Formula; Symmetry; Functional; Refractive index n (λ → ∞); ε_inf; Refractive index at 589 nm; Long-wavelength birefringence; 589 nm birefringence; Constringence
Li2(O2)Br2; C2/m; r2SCAN+rVV10 shifted to the HSE06 gap; 1.67; 2.80; 1.70; 0.099; 0.102; 27